Task: estimate the HSE06+D3(BJ) result for hexagonal Gd2O3 [P-3m1] (-4.5% uniaxial strain along [1-100], other dimensions held).
Answer: largest spin moment on one atom 6.822 μB